Simulation summary

According to r2SCAN+rVV10, a Cl atom (bonded to Al; accepting an H bond from O; one of 3 alike) of intact adsorbed AlCl3 on β-Si3N4(0001) with 6.0 OH and 6.0 NH per nm² (coverage 0.67 per nm²) (remark: the surface is metastable, as it has a lower form; a bond of the surface opens) has an internuclear distance of the chlorine-aluminum bond of 2.15 angstrom, an acceptor···H separation in the H bond accepted from O–H of 2.28 angstrom and a z coordinate relative to the highest non-hydrogen atom of the slab without adsorbate of 2.2 angstrom.